DFT results

Within hybrid DFT (HSE06), LiAgP2 (C2/m, no. 12) is found to have a ⟨d⟩ from the Ag site to its 2 NNs of 2.434 Å.